Computed values

We ran hybrid DFT (HSE06) on a (100) film of RuRh8 (about 8 Å thick ({110} on the underlying cubic axes), with Ni for the outermost Rh) and found that its calculated band gap is 0.00 eV. When Ru4Rh3(0001) surface (space group #176) (6.4 Å thin film) is calculated with DFT (LDA) (remark: doubtful: it includes the strain energy of another functional's geometry), the surface energy per unit area is 3.14 J/m2. When the neutral v_Zr defect (next to 3 C and 3 N) in Zr3CN (space group #160) (simulation box of 35 atoms) is calculated with DFT (PBEsol) (remark: doubtful: the average over energy may be far from the value at the Fermi level itself, and can even change the other way), the near-Fermi-level density of states (DOS, window half-width ≈ 0.4 eV) is 0.558 states/eV per atom. When the Cu_Pb defect (site 3 of 3) in Pb3Sn2S4Se (space group #5) (1 out of 15) is calculated with hybrid DFT (HSE06) (remark: doubtful: the cells may differ in a second way, such as a distortion that only some of them made, so their differences needn't come from the stated change), the calculated width of the largest electronic gap close to E_F is 0.541 eV.